Simulation summary

In<sub>2</sub>Ga<sub>2</sub>B<sub>4</sub>AsP<sub>7</sub> (P1), ordered, space group P1, 17% unlike pairs | HSE06 (remark: doubtful: a label or description may not fit the structure that was computed) | theoretical energy band gap 1.01 eV
ordered Mg<sub>0.4</sub>Cd<sub>0.6</sub>S<sub>0.2</sub>Se<sub>0.8</sub> (Imm2) | r2SCAN (remark: without LO-TO splitting) | highest phonon wavenumber at q = 0 (without LO–TO splitting) 308 1/cm
C<sub>6</sub>H<sub>4</sub>BCl<sub>3</sub>N<sub>2</sub>Se (C2/m), P = 1.5 GPa | r2SCAN+rVV10 | average electron effective mass 2.48 m0
TaN (P63/mmc) | WC (remark: doubtful) | mean magnitude of the group velocity on the Fermi surface 4.059 10⁵ m/s